r2SCAN+rVV10 gives ordered BaTe0.25S0.75 (No. 65) a S 3p orbital occupancy per atom of 5.5 and a centre of gravity of the occupied S 3p states with respect to the top of the valence band of -1.14 eV.
r2SCAN gives Ru2MoGa (P4/mmm) a Ga 4p orbital occupancy per atom of 2.1 and a gallium 4p band centre (filled states only, Fermi level at zero) of -4.27 eV.
r2SCAN predicts that Al7 Hf1 (No. 225) has a Hf 5d orbital occupancy per atom of 3.5, a hafnium 5d band centre (filled states only, Fermi level at zero) of -2.71 eV, an Al 3p orbital occupancy per atom of 2.1 and an aluminum 3p band centre (filled states only, Fermi level at zero) of -4.26 eV.
r2SCAN predicts that CaPdAu2Ga4 (R-3m) has a Pd 4d orbital occupancy per atom of 9.2, a palladium 4d band centre (filled states only, Fermi level at zero) of -3.81 eV, an Au 5d orbital occupancy per atom of 9.6, a gold 5d band centre (filled states only, Fermi level at zero) of -5.02 eV, a Ga 4s orbital occupancy per atom of 1.3 and a gallium 4s band centre (filled states only, Fermi level at zero) of -6.30 eV.
r2SCAN predicts that B1 Ga1 O4 Pb1 (No. 62) has a Ga 4p orbital occupancy per atom of 0.8, a centre of gravity of the occupied Ga 4p states with respect to the top of the valence band of -4.31 eV, a B 2p orbital occupancy per atom of 1.1, a centre of gravity of the occupied B 2p states with respect to the top of the valence band of -4.54 eV, an O 2p orbital occupancy per atom of 4.9 and a centre of gravity of the occupied O 2p states with respect to the top of the valence band of -2.90 eV.
r2SCAN predicts that In8Ga6Sn (R-3) has an In 5s orbital occupancy per atom of 1.2, an indium 5s band centre (filled states only, Fermi level at zero) of -4.88 eV, an In 5p orbital occupancy per atom of 1.7, an indium 5p band centre (filled states only, Fermi level at zero) of -3.66 eV, a Ga 4s orbital occupancy per atom of 1.3 and a gallium 4s band centre (filled states only, Fermi level at zero) of -5.45 eV.
r2SCAN+rVV10 predicts that Na2 Pb1 Pu1 Se4 (No. 10) has a Pb 6s orbital occupancy per atom of 1.9, a centre of gravity of the occupied Pb 6s states with respect to the top of the valence band of -6.69 eV, a Pb 6p orbital occupancy per atom of 1.6, a Pu 6d orbital occupancy per atom of 2.3, a Pu 5f orbital occupancy per atom of 5.1 and a centre of gravity of the occupied Pu 5f states with respect to the top of the valence band of -1.53 eV.
r2SCAN gives Ni2 Ti1 Zr2 (No. 127) a Zr 4d orbital occupancy per atom of 3.3, a zirconium 4d band centre (filled states only, Fermi level at zero) of -2.14 eV, a Ti 3d orbital occupancy per atom of 2.7, a titanium 3d band centre (filled states only, Fermi level at zero) of -1.29 eV, a Ni 3d orbital occupancy per atom of 8.8 and a nickel 3d band centre (filled states only, Fermi level at zero) of -2.41 eV.
r2SCAN predicts that Au8 La3 Sn3 (No. 71) has a La 5d orbital occupancy per atom of 2.1, a lanthanum 5d band centre (filled states only, Fermi level at zero) of -2.79 eV, a La 4f orbital occupancy per atom of 0.2, a lanthanum 4f band centre (filled states only, Fermi level at zero) of -2.00 eV, an Au 5d orbital occupancy per atom of 9.6 and a gold 5d band centre (filled states only, Fermi level at zero) of -4.68 eV.
r2SCAN+rVV10 gives Fe1 Te2 W1 (No. 156) a Fe 3d orbital occupancy per atom of 7.0, an iron 3d band centre (filled states only, Fermi level at zero) of -2.02 eV, a W 5d orbital occupancy per atom of 5.0, a tungsten 5d band centre (filled states only, Fermi level at zero) of -2.93 eV, a Te 5s orbital occupancy per atom of 1.8 and a tellurium 5s band centre (filled states only, Fermi level at zero) of -11.86 eV.
r2SCAN+rVV10 gives K2AgRhBr6 (P-3m1) a Br 4p orbital occupancy per atom of 5.5 and a centre of gravity of the occupied Br 4p states with respect to the top of the valence band of -2.55 eV.
r2SCAN gives La3Fe2Sn4 (C2/m) a La 5d orbital occupancy per atom of 2.2, a lanthanum 5d band centre (filled states only, Fermi level at zero) of -1.99 eV, a La 4f orbital occupancy per atom of 0.1, a lanthanum 4f band centre (filled states only, Fermi level at zero) of -1.46 eV, a Fe 3d orbital occupancy per atom of 6.7 and an iron 3d band centre (filled states only, Fermi level at zero) of -2.59 eV.